DFT results

At the LAK ΔSCF on r2SCAN geometries level, an O atom (of a hydroxyl; neighbours Zn at 1.94 Å (which has 4 O), Zn at 2.03 Å (4 O), In at 2.43 Å (6 O); H at 0.973 Å; 0.97 Å from the defect) at interstitial H (charge -1; as a hydroxyl; nearest metals Zn at 2.3 Å, In at 2.5 Å, Zn at 2.5 Å, In at 2.6 Å and Ga at 2.7 Å) in amorphous In-Ga-Zn-O (In:Ga:Zn = 2:1:2) (remark: a learned potential made the glass; it may ionize in a larger cell; metals trap two of the electrons, and in HSE06 such forms are almost never as stable as charge +1; includes a lasting rearrangement of the glass; without the cell's charged background, about 0.2 eV higher per unit of positive charge) shows a XPS chemical shift ΔEb of the O 1s level relative to its mean in the defect-free film of 1.04 eV.